Simulation summary

Q: What does r²SCAN+rVV10 give for the (110) surface of AgMg3Pd(PO4)3 [C2/c]?
A: The ionization energy is 5.1 eV.

Q: What does r²SCAN give for Ti8C7 [P-1]?
A: The bulk modulus K is 227 GPa.